Relaxed structures from a DFT study of these cases:
- HfCl4 adsorbed on a full inhibitor layer of CF3C2H4SH (bound by CF3C2H4SH → C3H4SF3* + ½ H2; 6.1 per nm²) on bare W(110)
- the reaction HfCl4 → HfCl3* + Cl* at a full inhibitor layer of CF3C2H4SH (bound by CF3C2H4SH → C3H4SF3* + ½ H2; 6.1 per nm²) on bare W(110)
- the reaction [C3H4F3S]* + HfCl4 → Cl* + [C3H4F3S]HfCl3 at a full inhibitor layer of CF3C2H4SH (bound by CF3C2H4SH → C3H4SF3* + ½ H2; 6.1 per nm²) on bare W(110)
- HfCl4 adsorbed on a full inhibitor layer of CF3C2H4SH (bound by CF3C2H4SH → C3H4SF3* + ½ H2; 6.1 per nm²), less one molecule per cell, on bare W(110)
- the reaction [C3H4F3S]* + HfCl4 → Cl* + [C3H4F3S]HfCl3 at a full inhibitor layer of CF3C2H4SH (bound by CF3C2H4SH → C3H4SF3* + ½ H2; 6.1 per nm²), less one molecule per cell, on bare W(110)

They can include metastable forms and reference structures, such as a clean host or a free molecule. Learned potentials proposed many of the starting structures, and made any amorphous part.

A slab (C24F24H32S8W84), relaxed in r2SCAN+rVV10 with the first 42 atoms held:
172
Lattice="12.9382 0 0 -5.9863 11.47 0 0 0 27.5" pbc="T T F"
W 3.862 0.273 6
W 11.586 0.819 6
W 6.373 1.365 6
W 1.159 1.912 6
W 8.883 2.458 6
W 3.669 3.004 6
W -1.545 3.55 6
W 6.179 4.096 6
W 0.965 4.643 6
W 8.69 5.189 6
W 3.476 5.735 6
W -1.738 6.281 6
W 5.986 6.827 6
W 0.772 7.374 6
W 8.497 7.92 6
W 3.283 8.466 6
W -1.931 9.012 6
W 5.793 9.558 6
W 0.579 10.104 6
W -4.635 10.651 6
W 3.09 11.197 6
W 0 0 8.235
W 7.724 0.546 8.235
W 2.51 1.092 8.235
W 10.235 1.639 8.235
W 5.021 2.185 8.235
W -0.193 2.731 8.235
W 7.531 3.277 8.235
W 2.317 3.823 8.235
W 10.042 4.37 8.235
W 4.828 4.916 8.235
W -0.386 5.462 8.235
W 7.338 6.008 8.235
W 2.124 6.554 8.235
W -3.09 7.101 8.235
W 4.635 7.647 8.235
W -0.579 8.193 8.235
W 7.145 8.739 8.235
W 1.931 9.285 8.235
W -3.283 9.832 8.235
W 4.441 10.378 8.235
W -0.772 10.924 8.235
W -4.651 10.665 10.437
W 3.842 0.27 10.474
W 11.583 0.828 10.472
W 6.366 1.35 10.477
W 1.16 1.918 10.481
W 8.875 2.465 10.463
W 3.67 3.007 10.477
W -1.546 3.558 10.48
W 6.173 4.093 10.461
W 0.953 4.64 10.462
W 8.692 5.188 10.478
W 3.472 5.726 10.478
W -1.746 6.291 10.462
W 5.987 6.826 10.474
W 0.783 7.368 10.454
W 8.505 7.924 10.477
W 3.272 8.468 10.46
W -1.929 9.023 10.471
W 5.79 9.546 10.473
W 0.566 10.119 10.475
W 3.096 11.204 10.464
W 2.522 1.047 12.618
W 5.035 2.164 12.646
W 4.85 4.911 12.631
W 2.148 6.547 12.645
W -0.569 8.156 12.607
W 7.179 8.751 12.631
W 4.452 10.37 12.633
W -5.95 11.468 12.642
W 7.724 0.53 12.672
W 10.259 1.624 12.653
W -0.156 2.716 12.667
W 7.552 3.258 12.665
W 2.343 3.831 12.705
W 10.054 4.392 12.686
W -0.373 5.467 12.668
W 7.343 5.99 12.653
W -3.093 7.066 12.68
W 4.666 7.639 12.694
W 1.978 9.283 12.653
W -3.291 9.831 12.652
W -0.748 10.942 12.752
S -2.168 8.622 14.396
S 11.131 0.327 14.52
S 3.986 3.523 14.491
S 6.297 7.393 14.497
S 0.395 4.194 14.587
S 2.669 7.965 14.585
S 8.945 3.362 14.659
S 0.683 11.097 14.713
H 4.803 5.393 15.842
H 7.02 9.301 15.845
H -1.147 2.804 15.907
H 9.176 5.437 15.926
H 3.684 10.43 15.927
H 9.33 0.707 16.029
H 5.174 1.058 15.967
H 6.836 1.699 15.99
C 4.102 4.58 16.041
H 7.511 4.818 15.961
H 1.092 6.69 15.952
C 6.226 0.799 16.096
C -0.629 3.743 16.103
C 8.563 4.544 16.06
H 3.089 4.982 16.116
C 1.598 7.648 16.082
C 6.388 8.438 16.056
H 0.871 8.463 16.059
C 4.129 11.418 16.062
H -1.355 4.555 16.175
H 5.353 8.765 16.174
C -2.458 8.993 16.2
H -3.54 9.12 16.274
H -1.985 9.966 16.345
H -2.416 6.984 17.022
H -0.854 7.798 17.034
H 5.547 3.499 17.238
C 4.485 3.743 17.244
H 7.934 7.432 17.201
C 6.86 7.611 17.233
C -1.925 7.949 17.159
C 10.981 0.06 17.298
H 11.539 0.996 17.299
H 0.933 2.808 17.285
H 3.928 2.805 17.264
C 0.303 3.701 17.298
C 8.861 3.789 17.341
H 0.961 4.57 17.295
H 6.363 6.642 17.257
H 3.215 6.889 17.306
C 2.495 7.706 17.301
H 3.063 8.636 17.32
C 6.491 0.037 17.381
H 8.288 2.863 17.384
H 9.913 3.513 17.399
H -0.016 10.549 17.374
H 5.721 10.723 17.354
H 1.565 11.288 17.497
C 4.183 4.443 18.548
C 10.185 0.04 18.581
C 6.043 0.745 18.63
F 4.705 0.951 18.629
C -0.423 3.743 18.621
C 8.531 4.552 18.593
F 4.733 5.679 18.601
F 9.127 5.766 18.618
F 0.896 6.582 18.635
C 1.733 7.645 18.598
C 6.542 8.28 18.55
C -2.158 8.376 18.594
F 7.093 9.514 18.632
F 9.381 1.123 18.684
F 2.851 4.625 18.699
F -1.22 4.827 18.706
F 7.201 4.782 18.691
F 5.207 8.455 18.689
F 3.376 10.435 18.655
F 6.621 1.965 18.753
F -1.226 2.665 18.792
F 0.96 8.742 18.761
F -1.623 9.592 18.841
F -3.472 8.484 18.863
F -1.635 7.516 19.465
F 4.614 3.763 19.605
F 6.962 7.574 19.595
F 10.971 0.015 19.655
F 6.344 0.054 19.729
F 0.419 3.771 19.654
F 8.906 3.897 19.692
F 2.541 7.562 19.654

A slab (C24F24H32S8W84), relaxed in r2SCAN+rVV10 with the first 42 atoms held:
172
Lattice="12.9382 0 0 -5.9863 11.47 0 0 0 27.5" pbc="T T F"
W 3.862 0.273 6
W 11.586 0.819 6
W 6.373 1.365 6
W 1.159 1.912 6
W 8.883 2.458 6
W 3.669 3.004 6
W -1.545 3.55 6
W 6.179 4.096 6
W 0.965 4.643 6
W 8.69 5.189 6
W 3.476 5.735 6
W -1.738 6.281 6
W 5.986 6.827 6
W 0.772 7.374 6
W 8.497 7.92 6
W 3.283 8.466 6
W -1.931 9.012 6
W 5.793 9.558 6
W 0.579 10.104 6
W -4.635 10.651 6
W 3.09 11.197 6
W 0 0 8.235
W 7.724 0.546 8.235
W 2.51 1.092 8.235
W 10.235 1.639 8.235
W 5.021 2.185 8.235
W -0.193 2.731 8.235
W 7.531 3.277 8.235
W 2.317 3.823 8.235
W 10.042 4.37 8.235
W 4.828 4.916 8.235
W -0.386 5.462 8.235
W 7.338 6.008 8.235
W 2.124 6.554 8.235
W -3.09 7.101 8.235
W 4.635 7.647 8.235
W -0.579 8.193 8.235
W 7.145 8.739 8.235
W 1.931 9.285 8.235
W -3.283 9.832 8.235
W 4.441 10.378 8.235
W -0.772 10.924 8.235
W 0.787 7.36 10.449
W -4.656 10.663 10.433
W 3.84 0.268 10.471
W 11.58 0.818 10.466
W 6.368 1.342 10.471
W 1.168 1.925 10.483
W 8.874 2.459 10.472
W 3.682 3.005 10.461
W -1.559 3.545 10.487
W 6.177 4.094 10.458
W 0.965 4.637 10.474
W 8.697 5.193 10.477
W 3.479 5.733 10.488
W -1.736 6.292 10.465
W 5.996 6.83 10.463
W 8.511 7.924 10.474
W 3.271 8.47 10.469
W -1.928 9.026 10.47
W 5.783 9.538 10.475
W 0.565 10.114 10.482
W 3.099 11.21 10.478
W 0.023 0.005 12.639
W 2.507 1.062 12.61
W 5.007 2.159 12.647
W -0.179 2.688 12.638
W 7.515 3.272 12.641
W 10.054 4.408 12.635
W 4.842 4.919 12.606
W 7.345 6 12.647
W 2.138 6.562 12.622
W -0.554 8.15 12.61
W 7.183 8.764 12.613
W -3.307 9.842 12.649
W 4.429 10.378 12.63
W 7.701 0.527 12.671
W -0.373 5.465 12.672
W -3.086 7.074 12.675
W 1.957 9.291 12.664
W 10.241 1.642 12.766
W 2.335 3.843 12.768
W 4.645 7.635 12.761
W -0.767 10.944 12.771
S -2.1 8.714 14.376
S 11.162 0.216 14.545
S 9.07 3.085 14.523
S 4.194 3.474 14.534
S 0.589 4.034 14.487
S 6.371 7.443 14.472
S 2.861 7.962 14.566
S 0.678 11.139 14.735
H 6.183 4.341 15.604
H 1.062 6.744 15.641
H 2.247 2.109 15.721
H -2.353 4.603 15.698
H 4.875 5.542 15.653
H 0.757 1.175 15.772
C 5.123 4.492 15.819
H 8.883 5.092 15.845
H 6.653 9.416 15.805
H 6.762 1.799 15.942
C 9.575 4.249 15.913
H 2.616 5.909 15.852
C 2.111 6.875 15.915
H 3.845 10.219 15.987
H 9.339 0.457 16.054
C 6.238 0.857 16.117
H 5.16 1.022 16.067
C 6.405 8.39 16.076
C 4.203 11.244 16.094
C 0.506 3.283 16.205
C -2.12 9.159 16.181
C 1.298 1.993 16.254
H -1.349 9.927 16.259
H -0.553 3.143 16.424
H -3.092 9.623 16.353
H 5.382 8.338 16.454
H 8.405 7.857 16.633
H -0.967 7.427 16.774
H 0.907 4.044 16.876
C 7.395 7.78 17.036
H -2.682 7.278 17.109
C -1.85 7.981 17.093
H 10.089 2.6 17.208
C 9.479 3.504 17.228
C 4.703 4.016 17.19
H 7.183 6.729 17.219
H 11.472 0.991 17.336
H 4.959 2.97 17.35
H 3.629 4.11 17.321
C 2.282 7.54 17.268
H 1.748 8.492 17.306
H 5.925 10.772 17.317
C 5.075 11.451 17.312
H 7.738 0.022 17.435
C 6.659 0.159 17.399
H 8.454 3.204 17.446
H 3.331 7.737 17.494
H 0.228 10.638 17.456
F 2.407 0.447 17.62
C 1.65 1.561 17.655
F -1.656 4.644 18.238
F 6.701 4.746 18.234
F 5.044 6.131 18.195
F 0.459 6.328 18.183
F 7.8 9.769 18.24
F 2.349 2.498 18.324
C 5.348 4.809 18.291
F 0.567 1.288 18.408
C 9.971 4.334 18.384
C 1.748 6.683 18.391
C 7.373 8.49 18.369
F 2.418 5.514 18.513
F 9.306 5.505 18.476
C -1.614 8.445 18.519
F 3.655 10.09 18.639
C 4.346 11.253 18.618
C 6.265 0.861 18.669
F 4.93 1.042 18.749
F -0.359 8.946 18.665
F 9.429 0.769 18.833
F 6.826 2.093 18.763
F 6.131 8.553 18.887
F -2.453 9.434 18.868
F 8.158 7.89 19.266
F -1.75 7.459 19.405
F 9.837 3.698 19.55
F 4.976 4.399 19.5
F 1.819 7.305 19.567
F 6.644 0.171 19.748
F 5.181 11.251 19.657

A slab (C24Cl4F24H32HfS8W84), relaxed in r2SCAN+rVV10 with the first 42 atoms held:
177
Lattice="12.9382 0 0 -5.9863 11.47 0 0 0 32.5" pbc="T T F"
W 3.862 0.273 6
W 11.586 0.819 6
W 6.373 1.365 6
W 1.159 1.912 6
W 8.883 2.458 6
W 3.669 3.004 6
W -1.545 3.55 6
W 6.179 4.096 6
W 0.965 4.643 6
W 8.69 5.189 6
W 3.476 5.735 6
W -1.738 6.281 6
W 5.986 6.827 6
W 0.772 7.374 6
W 8.497 7.92 6
W 3.283 8.466 6
W -1.931 9.012 6
W 5.793 9.558 6
W 0.579 10.104 6
W -4.635 10.651 6
W 3.09 11.197 6
W 0 0 8.235
W 7.724 0.546 8.235
W 2.51 1.092 8.235
W 10.235 1.639 8.235
W 5.021 2.185 8.235
W -0.193 2.731 8.235
W 7.531 3.277 8.235
W 2.317 3.823 8.235
W 10.042 4.37 8.235
W 4.828 4.916 8.235
W -0.386 5.462 8.235
W 7.338 6.008 8.235
W 2.124 6.554 8.235
W -3.09 7.101 8.235
W 4.635 7.647 8.235
W -0.579 8.193 8.235
W 7.145 8.739 8.235
W 1.931 9.285 8.235
W -3.283 9.832 8.235
W 4.441 10.378 8.235
W -0.772 10.924 8.235
W 3.851 0.274 10.448
W 11.571 0.823 10.441
W 1.154 1.922 10.447
W -4.635 10.647 10.45
W 6.366 1.356 10.472
W 8.877 2.456 10.48
W 3.679 3.02 10.487
W -1.546 3.554 10.504
W 6.156 4.1 10.47
W 0.975 4.643 10.473
W 8.699 5.178 10.453
W 3.482 5.749 10.471
W -1.743 6.279 10.463
W 5.984 6.826 10.484
W 0.768 7.364 10.494
W 8.485 7.927 10.457
W 3.26 8.483 10.459
W -1.93 9.014 10.464
W 5.788 9.54 10.456
W 0.58 10.121 10.471
W 3.095 11.206 10.498
W 0.009 0.021 12.544
W 2.491 1.114 12.647
W -0.2 2.712 12.64
W 7.521 3.239 12.607
W 2.317 3.892 12.633
W 7.394 6.014 12.627
W -3.1 7.049 12.63
W 4.705 7.675 12.627
W -0.546 8.222 12.601
W 7.724 0.523 12.691
W 4.994 2.156 12.662
W 10.016 4.323 12.676
W 2.147 6.542 12.667
W 7.232 8.804 12.737
W 1.991 9.247 12.705
W -3.228 9.84 12.651
W 4.481 10.322 12.682
W -0.731 10.93 12.68
W 10.316 1.562 12.787
W 4.835 4.846 12.81
W -0.414 5.449 12.795
S 5.758 6.47 14.378
S -1.549 6.912 14.449
S 8.984 2.94 14.481
S 0.624 4.069 14.533
S 11.108 0.07 14.721
S 2.576 7.864 14.681
S 0.687 10.891 14.653
S 5.336 3.38 14.787
Cl -2.673 9.988 15.045
Cl 2.589 1.523 15.087
Hf -4.913 11.089 15.055
Cl 7.416 8.769 15.299
H -0.472 2.227 15.751
H 3.139 3.837 15.831
H 0.749 6.708 15.83
H 3.488 10.131 15.874
C -0.286 3.275 15.989
H -1.243 3.799 15.998
H 5.186 0.668 16.057
C 8.85 3.841 16.101
H 7.832 4.233 16.053
H 9.556 4.662 16.062
C 1.416 7.522 16.11
C 3.959 11.077 16.143
C 6.232 0.394 16.191
H 9.195 0.397 16.171
H 6.84 1.298 16.22
C 4.16 3.771 16.202
H -3.142 6.666 16.181
C 5.395 6.867 16.163
H 5.298 7.95 16.158
H 0.852 8.446 16.226
H 4.405 6.458 16.314
C -2.058 6.716 16.274
H 4.482 4.769 16.468
H -1.652 5.757 16.596
H -1.762 8.796 16.717
H 7.43 6.582 16.865
H 2.708 6.199 17.225
C 6.405 6.384 17.179
C -1.641 7.833 17.199
H 3.702 1.972 17.34
H 8.438 2.071 17.286
H 1.311 2.713 17.319
C 9.073 2.956 17.305
C 0.521 3.46 17.254
H 0.974 4.449 17.276
C 2.266 7.191 17.325
H -0.112 10.028 17.25
H 5.519 10.178 17.329
H 10.107 2.626 17.382
C 4.316 2.868 17.412
H 6.306 5.32 17.383
H 3.076 7.91 17.434
C 0.455 10.949 17.383
C 4.81 11.003 17.39
H 11.391 0.436 17.501
H 5.352 2.555 17.526
H -0.614 7.728 17.512
H 1.503 10.674 17.501
Cl -4.918 11.44 17.452
F -3.785 7.912 18.198
F 6.511 8.424 18.381
C -0.305 3.357 18.513
F -1.27 4.307 18.532
F 9.132 4.984 18.533
C 6.198 7.114 18.492
C -2.461 7.913 18.466
F -0.95 2.171 18.614
C 8.71 3.704 18.571
F 2.859 4.338 18.596
C 5.971 0.058 18.696
F 4.634 0.222 18.698
C 3.962 3.554 18.716
F 7.369 3.758 18.716
F 0.577 6.229 18.684
C 1.546 7.179 18.653
F 3.345 9.691 18.721
C 4.067 10.838 18.686
F 9.17 0.372 18.898
F 6.521 1.273 18.935
F 4.905 7.071 18.879
F 0.933 8.352 18.909
F 4.94 4.37 19.143
F -2.185 9.057 19.112
F -2.216 6.905 19.309
F 6.934 6.6 19.474
F 0.429 3.5 19.611
F 3.715 2.676 19.688
F 9.211 3.134 19.663
F 2.372 6.933 19.664
F 0.297 10.748 19.729
F 4.903 10.815 19.722

A slab (C24Cl4F24H32HfS8W84), relaxed in r2SCAN+rVV10 with the first 42 atoms held:
177
Lattice="12.9382 0 0 -5.9863 11.47 0 0 0 32.5" pbc="T T F"
W 3.862 0.273 6
W 11.586 0.819 6
W 6.373 1.365 6
W 1.159 1.912 6
W 8.883 2.458 6
W 3.669 3.004 6
W -1.545 3.55 6
W 6.179 4.096 6
W 0.965 4.643 6
W 8.69 5.189 6
W 3.476 5.735 6
W -1.738 6.281 6
W 5.986 6.827 6
W 0.772 7.374 6
W 8.497 7.92 6
W 3.283 8.466 6
W -1.931 9.012 6
W 5.793 9.558 6
W 0.579 10.104 6
W -4.635 10.651 6
W 3.09 11.197 6
W 0 0 8.235
W 7.724 0.546 8.235
W 2.51 1.092 8.235
W 10.235 1.639 8.235
W 5.021 2.185 8.235
W -0.193 2.731 8.235
W 7.531 3.277 8.235
W 2.317 3.823 8.235
W 10.042 4.37 8.235
W 4.828 4.916 8.235
W -0.386 5.462 8.235
W 7.338 6.008 8.235
W 2.124 6.554 8.235
W -3.09 7.101 8.235
W 4.635 7.647 8.235
W -0.579 8.193 8.235
W 7.145 8.739 8.235
W 1.931 9.285 8.235
W -3.283 9.832 8.235
W 4.441 10.378 8.235
W -0.772 10.924 8.235
W 3.867 0.263 10.446
W 3.672 2.999 10.45
W 8.488 7.945 10.443
W 11.585 0.81 10.481
W 6.39 1.357 10.454
W 1.14 1.904 10.458
W 8.888 2.471 10.489
W -1.555 3.562 10.517
W 6.167 4.098 10.451
W 0.978 4.643 10.451
W 8.696 5.179 10.472
W 3.493 5.754 10.486
W -1.742 6.295 10.473
W 5.99 6.821 10.463
W 0.758 7.36 10.485
W 3.276 8.46 10.471
W -1.931 9.017 10.471
W 5.796 9.553 10.496
W 0.585 10.094 10.478
W -4.627 10.658 10.461
W 3.102 11.215 10.47
W 2.465 1.108 12.575
W 4.996 2.186 12.623
W -0.222 2.748 12.59
W 7.506 3.291 12.636
W 2.317 3.868 12.622
W 7.314 5.982 12.611
W -3.077 7.119 12.583
W 7.195 8.777 12.621
W 1.975 9.292 12.609
W 4.4 10.365 12.615
W -0.755 10.913 12.646
W 7.669 0.553 12.678
W 4.804 4.864 12.676
W -0.361 5.487 12.747
W 2.156 6.549 12.655
W -0.554 8.2 12.736
W -3.242 9.825 12.733
W 10.235 1.659 12.797
W 9.993 4.366 12.791
W 4.676 7.62 12.784
W -5.977 11.455 12.769
S -2.061 6.015 14.433
S 11.195 0.103 14.495
S 0.693 4.085 14.464
S 6.495 7.353 14.463
S 2.989 7.89 14.543
S 8.97 2.915 14.568
S 4.324 3.369 14.711
S 6.413 0.354 14.791
Cl 1.351 0.948 14.842
Hf 3.874 0.549 14.961
Cl -0.153 8.565 15.052
Cl -3.165 9.755 15.247
H 6.448 4.284 15.316
H 1.97 10.194 15.668
H -0.34 2.383 15.863
C 5.535 4.134 15.896
H 2.861 5.837 15.865
C -0.024 3.405 16.052
H 5.106 5.116 16.101
C 2.665 6.884 16.105
H -2.316 7.683 16.08
H 7.623 8.719 16.078
H 4.556 9.905 16.084
C 1.393 10.99 16.137
H -0.902 4.017 16.223
H 10.142 4.216 16.229
C -2.228 6.607 16.214
H 1.595 7.032 16.243
C 6.823 7.988 16.186
C 4.856 10.946 16.202
C 9.228 3.644 16.301
H 8.067 0.325 16.398
H 8.386 4.329 16.404
H 9.98 0.043 16.545
H -3.185 6.196 16.513
H 5.901 8.48 16.485
H 1.938 3.018 16.839
H 8.136 6.427 16.846
H -0.161 6.468 16.842
H 6.879 10.488 16.862
H 12.411 0.692 17.044
H 5.576 2.275 17.014
C 1.03 3.546 17.127
C 7.199 6.885 17.145
C 6.048 11.145 17.113
C 5.78 3.334 17.158
H 6.45 6.102 17.192
C -1.159 6.265 17.227
H 3.657 8.466 17.21
H 1.287 4.595 17.268
C 3.468 7.394 17.291
C 0.6 10.519 17.342
H -0.462 10.755 17.267
Cl 3.587 0.812 17.361
H 8.516 1.906 17.412
H 10.272 2.124 17.418
C 9.315 2.645 17.438
H 4.427 6.888 17.379
H 0.676 9.445 17.442
H 6.812 3.422 17.467
H -1.212 5.235 17.566
F 3.653 3.925 17.963
C 4.947 3.792 18.322
F -1.131 8.405 18.261
F 0.743 1.665 18.542
C 0.623 3.004 18.48
C -1.339 7.093 18.486
C 2.754 7.228 18.616
C 7.376 7.396 18.557
F 8.192 8.467 18.59
C 5.67 10.924 18.564
C 1.079 11.115 18.633
F 6.875 0.991 18.67
F 1.704 8.076 18.697
F 4.834 9.872 18.696
F -0.678 3.285 18.753
C 9.222 3.321 18.803
F 9.971 4.442 18.843
F 5.328 5.024 18.76
F 2.252 5.992 18.783
F 2.408 10.93 18.808
F -2.578 6.985 18.979
F 11.007 0.522 19.059
F 7.965 3.71 19.1
F 6.2 7.772 19.084
F 6.732 10.701 19.336
F 5.01 2.973 19.364
F 7.881 6.454 19.356
F -0.489 6.69 19.436
F 1.352 3.514 19.468
F 3.554 7.486 19.647
F 0.451 10.598 19.687
F 9.62 2.521 19.784

A slab (C21ClF21H28S7W84), relaxed in r2SCAN+rVV10 with the first 42 atoms held:
162
Lattice="12.9382 0 0 -5.9863 11.47 0 0 0 32.5" pbc="T T F"
W 3.862 0.273 6
W 11.586 0.819 6
W 6.373 1.365 6
W 1.159 1.912 6
W 8.883 2.458 6
W 3.669 3.004 6
W -1.545 3.55 6
W 6.179 4.096 6
W 0.965 4.643 6
W 8.69 5.189 6
W 3.476 5.735 6
W -1.738 6.281 6
W 5.986 6.827 6
W 0.772 7.374 6
W 8.497 7.92 6
W 3.283 8.466 6
W -1.931 9.012 6
W 5.793 9.558 6
W 0.579 10.104 6
W -4.635 10.651 6
W 3.09 11.197 6
W 0 0 8.235
W 7.724 0.546 8.235
W 2.51 1.092 8.235
W 10.235 1.639 8.235
W 5.021 2.185 8.235
W -0.193 2.731 8.235
W 7.531 3.277 8.235
W 2.317 3.823 8.235
W 10.042 4.37 8.235
W 4.828 4.916 8.235
W -0.386 5.462 8.235
W 7.338 6.008 8.235
W 2.124 6.554 8.235
W -3.09 7.101 8.235
W 4.635 7.647 8.235
W -0.579 8.193 8.235
W 7.145 8.739 8.235
W 1.931 9.285 8.235
W -3.283 9.832 8.235
W 4.441 10.378 8.235
W -0.772 10.924 8.235
W 8.491 7.924 10.437
W 3.86 0.293 10.454
W 11.591 0.813 10.465
W 6.39 1.357 10.455
W 1.174 1.934 10.481
W 8.888 2.471 10.464
W 3.679 3.012 10.473
W -1.542 3.55 10.465
W 6.174 4.085 10.463
W 0.958 4.649 10.467
W 8.687 5.191 10.479
W 3.469 5.734 10.491
W -1.734 6.291 10.465
W 5.994 6.828 10.479
W 0.771 7.394 10.499
W 3.282 8.461 10.485
W -1.931 9.007 10.483
W 5.782 9.531 10.48
W 0.562 10.097 10.478
W -4.639 10.65 10.466
W 3.087 11.19 10.478
W 0.036 0 12.613
W 7.74 0.587 12.569
W 2.507 1.039 12.612
W -0.175 2.681 12.633
W 4.877 4.957 12.633
W -0.363 5.462 12.634
W 7.35 6.003 12.598
W 2.134 6.544 12.634
W -3.089 7.092 12.649
W -3.302 9.835 12.598
W -0.802 10.952 12.643
W 10.289 1.628 12.669
W 5.048 2.152 12.666
W 7.565 3.27 12.691
W 10.04 4.368 12.674
W 7.178 8.772 12.662
W 1.947 9.305 12.728
W 4.434 10.414 12.685
W 2.345 3.821 12.78
W 4.67 7.643 12.77
W -0.636 8.156 12.756
S 4.148 3.527 14.417
S 0.53 4.137 14.503
S 2.858 7.884 14.541
Cl 0.184 9.774 14.593
S 10.527 0.342 14.725
S 8.861 3.611 14.737
S 6.267 7.779 14.69
S -1.948 7.228 14.768
H 8.151 0.573 15.168
H -2.458 9.548 15.301
C 8.983 0.116 15.722
H -1.187 2.974 15.744
H 7.27 5.195 15.653
H 0.907 7.033 15.713
H 6.517 9.993 15.65
H 8.93 5.82 15.764
C -2.617 8.596 15.821
H 2.812 10.515 15.81
C 8.301 4.942 15.911
H -3.692 8.421 15.891
H 0.403 2.214 15.961
C -0.134 3.164 15.957
C 1.96 7.106 15.994
C 5.991 9.099 15.977
H 4.918 9.3 15.963
H 2.374 6.102 16.084
C 4.303 3.7 16.248
H 5.364 3.873 16.434
H 3.74 4.59 16.531
H 4.404 1.586 16.628
H 2.762 2.232 16.667
C 3.803 2.442 16.928
H 9.417 1.824 16.953
C 9.137 0.778 17.078
F 6.829 1.294 17.142
H -0.867 8.47 17.086
C 0.074 3.97 17.224
H -0.528 4.881 17.213
C 2.198 7.952 17.229
C -1.948 8.584 17.186
H 1.664 8.901 17.167
H 1.119 4.263 17.349
C 8.417 4.381 17.318
C 6.455 8.635 17.339
F -1.593 10.903 17.259
H 7.835 3.463 17.419
H 3.259 8.179 17.358
H 7.538 8.516 17.375
H 9.455 4.148 17.566
H 6.01 7.679 17.617
H 9.906 0.295 17.682
H -2.311 7.763 17.806
C 7.85 0.744 17.854
C -2.172 9.873 17.924
F -3.484 10.173 18.04
F 6.499 10.871 18.134
F 6.582 5.562 18.22
F 1.476 10.956 18.157
C 3.873 2.563 18.432
F 11.346 2.774 18.411
C 7.904 5.31 18.38
F 8.535 6.511 18.354
C 6.083 9.622 18.414
C -0.295 3.179 18.452
F 0.445 6.931 18.462
C 1.759 7.263 18.495
F 0.454 2.069 18.572
F 4.73 9.695 18.565
F 2.44 6.114 18.689
F 5.12 2.847 18.856
F 3.072 3.556 18.878
F 3.484 1.436 19.039
F 7.937 1.424 19.004
F -1.649 9.852 19.154
F -0.143 3.9 19.568
F 8.066 4.806 19.605
F 1.949 8.034 19.567
F 6.589 9.279 19.602
